First-principles data

Compound  Symmetry  Case  Functional  Remark  Result
Mo4TaHfMg13CuN20  P2_1  -  r2SCAN  -  cell volume per atom 12.9 A^3/atom
Ca3BN3  P4/mmm  -  QSGW with the vertex  -  quasiparticle band gap from QSGW including vertex corrections 2.12 eV; lowest direct QP bandgap (QSGW incl. vertex correction) 2.13 eV
MnNiGe2O6  R-3  -  r2SCAN+U  -  calculated band gap Eg 2.81 eV
PbGaHf3B3  P321  -  r2SCAN  -  shear modulus of elasticity 106 GPa; modulus of elasticity in tension 254 GPa
ThSc8La7O24  P1  -  r2SCAN  the magnetic order is undecided  maximum on-site magnetic moment 0.29 μ_B; spontaneous magnetization 0.02 T
AsTeSe2  P1  -  r2SCAN  -  ion-clamped dielectric constant (r²SCAN) 7.66
Lu2Ba3O5Cl2  I4/mmm  -  a fit to the RPA's screening (on r2SCAN's bands)  -  reciprocal screening length 1.36 Å⁻¹
ZrRe24Ga4  I-43m  face: (1 0 0)  r2SCAN, with faces that a learned potential relaxed and DFT didn't  -  formation energy of a 5 nm nanoparticle from MLIP-relaxed slabs (no DFT relaxation) 0.344 eV atom⁻¹